At the HSE06, of the electrons alone, at long wavelengths level, tetragonal O8 Ti1 Zr3 in No. 121 shows a birefringence Δn of 0.118 and a refr. index of 2.188.
At the DFT (r2SCAN) level, the (121) surface plane of orthorhombic perovskite yttrium indium oxide shows an E_vac − E_VBM of 6.28 eV.
According to hybrid DFT (HSE06), Ca3PbS4 in R-3m has a calculated energy band gap of 2.99 eV.
At the r²SCAN+rVV10 level, the (110) surface plane of orthorhombic S1 Sb1 Sc3 in No. 62 shows an E_surf of 1.27 J/m².
At the DFT (r2SCAN) level, orthorhombic zirconium monogermanide (ZrGe) in No. 63 shows an E_form of -0.86 eV per atom.
At the DFT (r2SCAN) level, the (11-20) surface of Hf2PdAl3 in P63/mmc shows an electron work function of 4.35 eV.
At the DFT (r2SCAN) level, trigonal Ga5 La3 O14 Zr1 in No. 150 shows a D_calc of 5.82 g/cm^3, a signed distance to the hull of all other phases (positive above) of 4 meV/atom and a cohesive energy of 5.98 eV per atom.
According to hybrid DFT (HSE06), CaBi2SnO6 in R3 has a calculated smallest valence-to-conduction band separation at the same k-point of 4.41 eV, a calculated E_g^SOC of 3.89 eV, a D_calc of 7.42 g/cm^3 and a signed distance to the hull of all other phases (positive above) of 45 meV/atom.
At the RPA, on RPBE's structures level, the (20-1) surface of Ti4N in C2/m (sites: 1) shows a H adsorption energy (RPA) of -1.16 eV.
At the DFT (LDA) level, the (103) surface plane of orthorhombic N1 O1 Ti3 in No. 44 shows an E_surf of 1.88 J/m².
At the DFT (r2SCAN) level, tetragonal Cu1 In2 Li1 Te4 in No. 82 shows a calculated energy band gap of 1.00 eV.
At the DFT (r2SCAN) level, the (121) surface of La4AgO7 in P-1 shows an E_vac − E_VBM of 4.79 eV.